First-principles data

compound  case  method  remark  core-level F 1s binding energy (from the valence band maximum of orthorhombic Hf0.5Zr0.5O2, calibrated to one measured line) [eV]
(100)-oriented orthorhombic Hf0.5Zr0.5O2 on amorphous SiO2  added F atom (bonded to 1 Zr at 2.12 Å and 1 Hf at 2.12 Å with an angle of 122°; 0.4 Å into the orthorhombic Hf0.5Zr0.5O2 from the interface) at an O vacancy with added F (charge +1; 0.4 Å into the orthorhombic Hf0.5Zr0.5O2 from the interface) in a stack  HSE06 ΔSCF  atoms' shifts narrowly missed their lab check; one small model of the interface; the alloy is an ordered stand-in  682.40